First-principles data

According to PBEsol, Fr2TeCl6 (space group Fm-3m, #225) ((110)-plane biaxial strain: +1.6%) (remark: doubtful) has an electron band mass of 0.68 m_0. According to HSE06, C3H9Br2IO (space group C2/c, #15) (remark: doubtful: the k-points may have missed a band edge, or a crossing of bands) has an electron band mass of 2.92 m_0. According to PBEsol, PbB2O4 (space group Cccm) (remark: doubtful) has an electron band mass of 1.04 m_0. At the r2SCAN level, YbH4As2 (space group I41/amd, #141) shows an electron band mass of 0.46 m_0. According to r2SCAN, Al2SiO5 (space group Pnnm) (at 16 GPa) has an electron band mass of 0.50 m_0. At the r2SCAN level, Al7P2AsSb4 (space group R3m, #160) (remark: doubtful) shows an electron band mass of 0.25 m_0. According to LDA, Bi2Hg3S2Cl8 (space group C2/m, #12) ((100)-plane biaxial strain: -0.8%) (remark: doubtful) has an electron band mass of 1.63 m_0. According to r2SCAN, PbBaPCl (space group R3m, #160) has an electron band mass of 0.31 m_0.